Simulation summary

* GaAlP2 (P-4m2), carriers: electrons: PBEsol, with the gap widened to HSE06's optical dielectric constant ε∞ with the gap opened to match HSE06 8.4, static relative permittivity εr with the bandgap opened to match HSE06 10.6
* TmZr2Pt2AgSn3 (P3m1), carriers: holes: PBEsol, with the gap widened to HSE06's (remark: 4f levels left out) optical dielectric constant ε∞ with the gap opened to match HSE06 17.9, static relative permittivity εr with the bandgap opened to match HSE06 21.2
* YAgS2 (P3m1), carriers: holes: PBEsol, with the gap widened to HSE06's optical dielectric constant ε∞ with the gap opened to match HSE06 6.0, static relative permittivity εr with the bandgap opened to match HSE06 15.2
* HgZn3S4 (P-43m), carriers: electrons: PBEsol, with the gap widened to HSE06's optical dielectric constant ε∞ with the gap opened to match HSE06 5.8, static relative permittivity εr with the bandgap opened to match HSE06 10.1
* RbRhTe2 (P-3m1): PBEsol, with the gap widened to HSE06's optical dielectric constant ε∞ with the gap opened to match HSE06 12.2, static relative permittivity εr with the bandgap opened to match HSE06 13.9
* chalcopyrite CuAlS2 (I-42d), carriers: electrons: PBEsol, with the gap widened to HSE06's optical dielectric constant ε∞ with the gap opened to match HSE06 5.6, static relative permittivity εr with the bandgap opened to match HSE06 7.5
* RbPrCdS3 (P63mc), carriers: electrons: PBEsol, with the gap widened to HSE06's (remark: 4f levels left out) optical dielectric constant ε∞ with the gap opened to match HSE06 4.7, static relative permittivity εr with the bandgap opened to match HSE06 12.7
* luzonite Ga3AlAs4 (P-43m): PBEsol, with the gap widened to HSE06's optical dielectric constant ε∞ with the gap opened to match HSE06 10.4, static relative permittivity εr with the bandgap opened to match HSE06 12.4
* ZnPtS2 (P4_2/mmc), carriers: both: PBEsol, with the gap widened to HSE06's optical dielectric constant ε∞ with the gap opened to match HSE06 7.7, static relative permittivity εr with the bandgap opened to match HSE06 9.1
* AgGaSi2As2P2 (C2), carriers: holes: PBEsol, with the gap widened to HSE06's optical dielectric constant ε∞ with the gap opened to match HSE06 12.3, static relative permittivity εr with the bandgap opened to match HSE06 14.3
* AlSi7C7N (R3m), carriers: electrons: PBEsol, with the gap widened to HSE06's optical dielectric constant ε∞ with the gap opened to match HSE06 6.1, static relative permittivity εr with the bandgap opened to match HSE06 9.8
* Zn2AsN3 (Cmc21), carriers: electrons: PBEsol, with the gap widened to HSE06's optical dielectric constant ε∞ with the gap opened to match HSE06 5.3, static relative permittivity εr with the bandgap opened to match HSE06 10.4